{"compound": "PdIr2Zr", "space_group": "P4/mmm", "system": "Sc_Zr, 1 in 8", "method": "GGA-PBEsol", "ΔE_sub [eV]": 0.30}